zirconium mononitride (space group Fm-3m, #225) (in tension along [211], other stresses relaxed) was studied in r2SCAN, where its minimum Zr–N distance at maximum stress among atoms that are neighbors in the unstrained crystal equals 2.28 Å and its longest Zr-N distance at maximum stress among pairs that are neighbours in the undeformed lattice equals 2.55 Å.